{"formula": "TiRh3", "sg": "Pm-3m", "xc": "r2SCAN meta-GGA", "modulus of elasticity in shear [GPa]": 140, "E-modulus [GPa]": 354}
{"formula": "ordered ZnTe0.5Se0.5", "sg": "R3m", "xc": "HSE06+D3", "formation energy from the elements [eV/atom]": -0.65}
{"formula": "LaRhGeO", "sg": "P4/nmm", "xc": "r2SCAN meta-GGA", "modulus of elasticity in shear [GPa]": 45, "E-modulus [GPa]": 117}
{"formula": "Ca3SnSe4(010) slab", "sg": "Pmmm", "xc": "r²SCAN+rVV10", "surface energy per unit area [J/m2]": 0.51}
{"formula": "Pb2SbI", "sg": "R-3m", "case": "interstitial silver", "xc": "a hydrogen-like model (on r²SCAN+rVV10's band mass)", "remark": "a hydrogen-like estimate", "donor ionization energy [eV]": 0.00, "distance of the deepest charge transition level from the closer band edge [eV]": 0.00}
{"formula": "Ag3SnAs7", "sg": "P21/m", "xc": "a search for surface states (r²SCAN)", "calculated extent of unoccupied surface states into the band gap [eV]": 0.00, "calculated extent of occupied surface states into the band gap [eV]": 0.00, "calculated total in-gap energy width of surface states [eV]": 0.00}
{"formula": "Ca7Ga3N2", "sg": "Cmmm", "xc": "DFT (PBEsol)", "compression modulus [GPa]": 48}
{"formula": "Tl2Hg3S4", "sg": "C2/c", "xc": "r²SCAN+rVV10", "compression modulus [GPa]": 28}
{"formula": "Mg2HgSe3", "sg": "Cc", "case": "start: r²SCAN", "xc": "GW (G₀W₀@r²SCAN)", "calculated band gap [eV]": 2.74}
{"formula": "Bi2TiO5", "sg": "Cmc2_1", "xc": "G0W0 with spin-orbit coupling", "calculated band gap [eV]": 4.06}
{"formula": "CrB-type YGe(010) slab", "xc": "RPBE", "adsorption energy of intact N2 (RPBE) [eV]": -0.44}
{"formula": "arsenopyrite-type OsAsS", "xc": "r2SCAN meta-GGA", "formation energy from the elements [eV/atom]": -0.44}
{"formula": "ScPtGe", "sg": "Pnma", "case": "(101) surface", "xc": "r2SCAN meta-GGA", "surface energy per unit area [J/m2]": 1.35}
{"formula": "Ba4CoRe2O12", "sg": "R-3m", "xc": "r2SCAN meta-GGA", "modulus of elasticity in shear [GPa]": 51, "E-modulus [GPa]": 131}
{"formula": "ordered Sn0.5Ge0.5Te", "sg": "Pm", "case": "silver-on-tin substitution", "xc": "a hydrogen-like model (on r²SCAN+rVV10's band mass)", "remark": "a hydrogen-like estimate", "acceptor ionization energy [eV]": 0.00, "distance of the deepest charge transition level from the closer band edge [eV]": 0.00}
{"formula": "BaPd3Bi2(100) slab", "sg": "C2/m", "xc": "r2SCAN meta-GGA", "work function φ [eV]": 3.87}